DFT results

Calculations on Ni2Zr(CN2)N2 [No. 166] with r2SCAN+rVV10 yield a volume of 11.8 Å³ per atom.
Calculations on LiPb4MnTa5S11 [No. 160] with r2SCAN+rVV10 yield a volume of 20.1 Å³ per atom.
With r2SCAN, we obtain for LiBe3AlC2H2 [No. 186] a volume of 8.8 Å³ per atom.
With r2SCAN+U, we obtain for CaFeScO4 [No. 62] a volume of 13.4 Å³ per atom.
With r2SCAN, we obtain for SrHfSnS5 [No. 11] a volume of 23.7 Å³ per atom.
With r2SCAN+rVV10, we obtain for Ga2SiTe5 [No. 164] a volume of 29.8 Å³ per atom.
With r2SCAN, we obtain for Ni4N [Pm-3m] a volume of 10.1 Å³ per atom.
With r2SCAN, we obtain for CuIrO3 [No. 10] a volume of 11.0 Å³ per atom.
With r2SCAN, we obtain for TbTiVN4 [P4/nmm] a volume of 11.3 Å³ per atom.
With r2SCANh, we obtain for VO2F [No. 1] a volume of 11.5 Å³ per atom.
Calculations on V3Mn4Ga [No. 229] with PBEsol yield a volume of 11.6 Å³ per atom.
With r2SCAN, we obtain for YGe3N3 [No. 182] a volume of 16.7 Å³ per atom.
With r2SCAN, we obtain for Ca3IrO5 [No. 51] a volume of 14.2 Å³ per atom.
With LDA, we obtain for Ti5Cu [No. 227] a volume of 15.4 Å³ per atom.
Calculations on Ta2S5 [No. 11] with r2SCAN+rVV10 yield a volume of 19.4 Å³ per atom.
With r2SCAN, we obtain for Sr3SnOSe4 [I4cm] (no spin) a volume of 27.2 Å³ per atom.
Calculations on BiP2O6F [No. 20] with r2SCAN+rVV10 yield a volume of 13.6 Å³ per atom.
Calculations on LiCo2Rh [No. 216] with r2SCAN yield a volume of 11.7 Å³ per atom.
With r2SCAN, we obtain for SrBeGe [P63/mmc] a volume of 22.0 Å³ per atom.
With r2SCAN+rVV10, we obtain for PdScAlTe5 [No. 164] a volume of 28.8 Å³ per atom.
With r2SCAN+rVV10, we obtain for LaYHfSe5 [No. 19] a volume of 23.9 Å³ per atom.
Calculations on Cu2ScAlO4 [No. 60] with r2SCAN yield a volume of 11.2 Å³ per atom.
With r2SCAN, we obtain for BaVC [Pmm2] a volume of 27.0 Å³ per atom.
With r2SCAN+U, we obtain for Hf2GeO6 [P212121] a volume of 10.9 Å³ per atom.